Computed values

Formula & Space group & Case & Theory & Result \\
\hline
BeMoO4 & P6422 & - & r2SCAN meta-GGA & mass density 2.94 g/cc; cohesive energy of the solid 5.83 eV per atom \\
half-Heusler BiPtCe & - & - & r2SCAN meta-GGA & net spin moment 0.00 μB per atom \\
monoclinic LiSbO$_{2}$ & C2/c, monoclinic & - & r2SCAN+rVV10 & mean atomic volume 13.7 Å^3/atom \\
ScP2 & Pnma & - & r2SCAN meta-GGA & enthalpy of formation -0.97 eV per atom \\
orthorhombic molybdenum phosphide (MoP$_{6}$) & Cmmm, orthorhombic & - & r2SCAN meta-GGA & enthalpy of formation -0.23 eV per atom \\
rhombohedral lead chromium osmium oxide (Pb$_{2}$CrOsO$_{6}$) & R$\bar{3}$, rhombohedral & - & r2SCAN+rVV10 & net spin moment 0.00 μB per atom \\
rhombohedral calcium lanthanum silicide (Ca$_{3}$La$_{2}$Si$_{10}$) & R$\bar{3}$m, rhombohedral & - & r2SCAN meta-GGA & mean atomic volume 22.9 Å^3/atom \\
tetragonal calcium beryllium phosphide (Ca$_{2}$BeP$_{2}$) & I$\bar{4}$2d, tetragonal & - & HSE06 hybrid DFT & calculated smallest direct band-gap energy E$_{g}$,dir 1.78 eV; mass density 2.55 g/cc \\
tetragonal ThAsS & P4/nmm, tetragonal & - & r2SCAN meta-GGA & net spin moment 0.00 μB per atom \\
LuW5B4 & Pmmm & - & r2SCAN meta-GGA & mass density 15.69 g/cc; energy above the convex hull of competing phases 11 meV/atom; cohesive energy of the solid 7.28 eV per atom; DOS at the Fermi level 0.24 per eV per atom \\
InCo$_{2}$NaS$_{4}$ & P$\bar{3}$m1 & - & r2SCAN+rVV10 & net spin moment 0.00 μB per atom \\
tetragonal hafnium cobalt nickel boride (Hf$_{3}$Co$_{4}$NiB$_{2}$) & P4/mbm, tetragonal & double counting: fixed, kelvin: 600 & PBEsol+DMFT at 600 K with a fixed double counting & percentage of magnetic-ion-derived states at the poorer edge of the DMFT gap E$_{g}$, reported as 0 if E$_{g}$ is zero or set by a wide band 0.0 % \\
rhombohedral lithium bismuth oxide (Li$_{3}$BiO$_{3}$) & R$\bar{3}$, rhombohedral & - & HSEsol & calculated band gap 3.75 eV \\
CuUNS & P4/nmm & - & r2SCAN meta-GGA & enthalpy of formation -1.24 eV per atom \\
triclinic potassium iron sulfide (K$_{3}$Fe$_{2}$S$_{4}$) & P1, triclinic & - & r2SCAN meta-GGA & mass density 2.47 g/cc; energy above the convex hull of competing phases 52 meV/atom; cohesive energy of the solid 3.71 eV per atom \\
monoclinic copper gold rhodium oxide (CuAu$_{2}$RhO$_{4}$) & C2/m, monoclinic & - & r2SCAN meta-GGA & mass density 10.42 g/cc; DOS at the Fermi level 0.704 per eV per atom \\